{"compound": "iron aluminum germanide Fe₆AlGe", "space_group": "P6̄m2, No. 187", "system": "substitutional Mn impurity at the Fe site (MnFe) (site 1 of 2), 1/18 substitution", "method": "HISS", "average DOS within approximately ±0.4 eV of the Fermi level [states/eV per atom]": 0.291, "degree of spin polarisation around E_F [%]": -19.57, "net spin magnetic moment per cell [Bohr magnetons]": 51.49, "largest local spin magnetic moment μ_spin [Bohr magnetons]": 3.880}
{"compound": "tantalum tungsten molybdenum phosphide TaWMo₂P₄", "space_group": "P3m1, No. 156", "method": "DFT-PBEsol", "average DOS within approximately ±0.4 eV of the Fermi level [states/eV per atom]": 0.402}
{"compound": "WVS4", "space_group": "P-3m1", "method": "MS-PBEl", "average DOS within approximately ±0.4 eV of the Fermi level [states/eV per atom]": 0.153, "degree of spin polarisation around E_F [%]": -52.31, "largest local spin magnetic moment μ_spin [Bohr magnetons]": 0.984}
{"compound": "zirconium osmium arsenide ZrOsAs", "space_group": "P31m, No. 157", "system": "neutral Zr-on-Os antisite (ZrOs), 27-atom simulation cell", "method": "r²SCAN+SOC", "average DOS within approximately ±0.4 eV of the Fermi level [states/eV per atom]": 0.453}
{"compound": "strontium palladium bismuth antimonide Sr₄Pd₈Bi₃Sb", "space_group": "Fmm2, No. 42", "method": "DFT-r2SCAN", "average DOS within approximately ±0.4 eV of the Fermi level [states/eV per atom]": 0.440, "mixing energy relative to SrPd₂Bi and SrPd₂Sb in the Pmmn structure [meV per atom]": 0.282}
{"compound": "Ca4Au5Si3", "space_group": "Cm", "system": "neutral Si vacancy (site 1 of 3), 36-atom cell", "method": "DFT-PBEsol", "average DOS within approximately ±0.4 eV of the Fermi level [states/eV per atom]": 0.364}
{"compound": "L12 Pt₃Sn", "space_group": "Pm3̄m, No. 221", "system": "substitutional Ag impurity at the Pt site (AgPt), 1/24 substitution", "method": "DFT-r2SCAN", "average DOS within approximately ±0.4 eV of the Fermi level [states/eV per atom]": 0.265}
{"compound": "Mo2V2S7Te", "space_group": "P3m1", "system": "neutral S vacancy (site 6 of 7), 36-atom cell", "method": "HSE06+D3(BJ)", "average DOS within approximately ±0.4 eV of the Fermi level [states/eV per atom]": 0.095, "degree of spin polarisation around E_F [%]": -4.05, "net spin magnetic moment per cell [Bohr magnetons]": 4.335, "largest local spin magnetic moment μ_spin [Bohr magnetons]": 1.188}
{"compound": "hafnium tantalum niobium carbide HfTa₄Nb₂C₇", "space_group": "C2/m, No. 12", "system": "neutral Ta-on-Nb antisite (TaNb), 28-atom simulation cell", "method": "HSE12s", "average DOS within approximately ±0.4 eV of the Fermi level [states/eV per atom]": 0.254}
{"compound": "Nb-Pt-Au compound Nb₂Pt₉Au", "space_group": "P4/mmm, No. 123", "system": "substitutional Ta impurity at the Nb site (TaNb), 1/8 substitution", "method": "DFT-r2SCAN", "average DOS within approximately ±0.4 eV of the Fermi level [states/eV per atom]": 0.464}
{"compound": "barium lanthanum tin oxide Ba₄LaSn₃O₁₂", "space_group": "Im3̄m, No. 229", "system": "substitutional Ge impurity at the Sn site (GeSn), 1/6 substitution", "method": "DFT-r2SCAN", "average DOS within approximately ±0.4 eV of the Fermi level [states/eV per atom]": 0.580}
{"compound": "Ta3Nb2VC6", "space_group": "P3m1", "system": "Sc substituting for Ta (site 2 of 3), 1 in 12", "method": "DFT-r2SCAN", "remark": "doubtful: the cells may differ in a second way, such as a distortion that only some of them made, so their differences needn't come from the stated change", "average DOS within approximately ±0.4 eV of the Fermi level [states/eV per atom]": 0.348}
{"compound": "titanium tungsten boride TiWB₂", "space_group": "Amm2, No. 38", "system": "neutral W-on-Ti antisite (WTi), 28-atom simulation cell", "method": "DFT-r2SCAN", "average DOS within approximately ±0.4 eV of the Fermi level [states/eV per atom]": 0.260}
{"compound": "Ba2NiO4", "space_group": "I4/mmm", "system": "neutral Ni vacancy, 35-atom cell", "method": "r²SCAN+rVV10", "average DOS within approximately ±0.4 eV of the Fermi level [states/eV per atom]": 0.687, "degree of spin polarisation around E_F [%]": -34.92, "net spin magnetic moment per cell [Bohr magnetons]": 3.91, "largest local spin magnetic moment μ_spin [Bohr magnetons]": 0.761}
{"compound": "FeCoNi3", "space_group": "P3m1", "system": "Ga substituting for Ni (site 6 of 6), 16.7% Ga", "method": "DFT (LDA)", "average DOS within approximately ±0.4 eV of the Fermi level [states/eV per atom]": 1.299, "degree of spin polarisation around E_F [%]": -27.79, "net spin magnetic moment per cell [Bohr magnetons]": 9.131, "largest local spin magnetic moment μ_spin [Bohr magnetons]": 2.270}
{"compound": "ordered Hf₀.₂₅Zr₀.₇₅Se₁.₅Te₀.₅", "space_group": "P3m1, No. 156", "method": "HSE06+D3(BJ)", "average DOS within approximately ±0.4 eV of the Fermi level [states/eV per atom]": 0.131}
{"compound": "titanium sulfide TiS", "space_group": "P6̄m2, No. 187", "system": "substitutional Br impurity at the S site (BrS), 1/18 substitution", "method": "OFR2", "average DOS within approximately ±0.4 eV of the Fermi level [states/eV per atom]": 0.341}
{"compound": "tantalum nickel arsenide TaNi₇As₂", "space_group": "I4/mmm, No. 139", "system": "neutral Ta vacancy (VTa), 50-atom simulation cell", "method": "vdW-DF2", "average DOS within approximately ±0.4 eV of the Fermi level [states/eV per atom]": 0.505}
{"compound": "ordered Sn₀.₅Ge₀.₄₃₇₅Si₀.₀₆₂₅", "space_group": "P1, No. 1", "system": "substitutional P impurity at the Ge site (PGe) (site 6 of 7), 1/14 substitution", "method": "DFT-r2SCAN", "average DOS within approximately ±0.4 eV of the Fermi level [states/eV per atom]": 0.140}
{"compound": "Ge6Si3C", "space_group": "I-4m2", "system": "N substituting for C, 1 in 5", "method": "DFT-PBEsol", "average DOS within approximately ±0.4 eV of the Fermi level [states/eV per atom]": 0.124}
{"compound": "lanthanum tin oxide La₅Sn₃O", "space_group": "P6₃/mcm, No. 193", "method": "TM", "average DOS within approximately ±0.4 eV of the Fermi level [states/eV per atom]": 0.637}
{"compound": "Mn-Fe-Co-Ni compound MnFe₃Co₄Ni₈", "space_group": "Pmm2, No. 25", "method": "DFT-PBEsol", "average DOS within approximately ±0.4 eV of the Fermi level [states/eV per atom]": 0.963, "degree of spin polarisation around E_F [%]": -23.73, "Hill shear modulus [GPa]": 109.5, "polycrystalline Young's modulus (Hill) [GPa]": 280.7, "largest local spin magnetic moment μ_spin [Bohr magnetons]": 3.066, "ν_VRH": 0.282}
{"compound": "hafnium niobium chromium carbide Hf₂NbCr₂C₅", "space_group": "R3m, No. 160", "system": "neutral Nb-on-Hf antisite (NbHf) (site 1 of 2), 40-atom simulation cell", "method": "DFT-r2SCAN", "average DOS within approximately ±0.4 eV of the Fermi level [states/eV per atom]": 0.324, "degree of spin polarisation around E_F [%]": 27.32, "largest local spin magnetic moment μ_spin [Bohr magnetons]": 2.157}
{"compound": "Cr-Rh-Co compound Cr₂Rh₉Co", "space_group": "P4/mmm, No. 123", "method": "DFT-r2SCAN", "average DOS within approximately ±0.4 eV of the Fermi level [states/eV per atom]": 1.088, "degree of spin polarisation around E_F [%]": 17.14, "largest local spin magnetic moment μ_spin [Bohr magnetons]": 2.564}